formula, space group, system, method, remark, result
ordered InP0.4As0.2Sb0.4, R3m, -, HSEsol, -, theoretical bandgap 0.00 eV
(110)-oriented NaCl-type MgTe surface, -, 4.2 Å film, PBEsol+D3(BJ), doubtful: it includes the strain energy of another functional's geometry, γ_surf 0.66 J m⁻²
(110)-oriented SnSe2 surface, I-42d, 22.3 Å film, HSE06@PBE, -, ionisation energy 6.80 eV
Si3GeSn2, P3m1, "neutral Sn-on-Ge antisite defect, 24-atom cell, from the pure elements", PBE+D3, doubtful: it includes the strain energy of another functional's geometry, formation energy 0.28 eV
Ni6PtFe, Fm-3m, "substitutional Cu impurity at the Fe site, 1 in 4", PET-OMat-S (machine-learned potential), -, substitution energy 0.08 eV
ordered InTe0.25Se0.5S0.25, P3m1, "neutral Se-on-S antisite defect (site 1 of 2), 48-atom cell, from the pure elements", PBE, doubtful: it includes the strain energy of another functional's geometry, formation energy -0.01 eV
GaS, R3m, "sheet, 1 layer", LDA, -, conduction band minimum below the vacuum level 4.01 eV
(100)-oriented Co2MoTiSi2 surface, Pmn21, 5.4 Å film, revPBE, -, vacuum work function 4.19 eV
W2NbCN2, P-6m2, "neutral vacant W site, 24-atom cell, from the pure elements", LDA, -, formation energy 3.28 eV
ordered H2Cd0.5Zn0.5O2, P2/m, "neutral vacant H site (site 2 of 2), 30-atom cell, from the pure elements", LDA, doubtful: it includes the strain energy of another functional's geometry, formation energy 2.69 eV
ordered Hf0.5Zr0.5SiO4, Cm, "substitutional Pd impurity at the Si site (site 1 of 2), 1 in 6", HSE06@PBE, -, theoretical maximum gap around the Fermi energy 3.507 eV; theoretical gap between the highest occupied and lowest unoccupied levels 3.507 eV
Ni2HgSi, -, "(110) film, about 8 Å thick (on the ordered crystal's own axes), with Mg for the outermost Hg", PBE, -, average nearest-neighbour interatomic distance 2.415 Å; thickness between the outermost atoms 6.285 Å; nearest-neighbour distance from a substitution site to the rest of the slab 2.851 Å
Ni3Pd2IrSi3, Amm2, -, r2SCAN, -, mean separation ⟨d⟩ between iridium and its 11 closest neighbors 2.653 Å
Zr2N, P42/mnm, "neutral vacant Zr site, 24-atom cell, N-rich", PBEsol, -, formation energy 2.06 eV
ordered HfTa1.5Nb1.5C4, P1, "neutral Hf-on-Nb antisite defect (site 1 of 3), 32-atom cell, from the pure elements", PET-OMat-S (machine-learned potential), -, formation energy -1.08 eV
(11-20)-oriented SnPbSSe surface, P3m1, 8.2 Å film, PBEsol, -, average nearest-neighbour interatomic distance 2.716 Å; film thickness measured between the outermost atomic centers 6.089 Å; separation of the closest pair of atoms 2.703 Å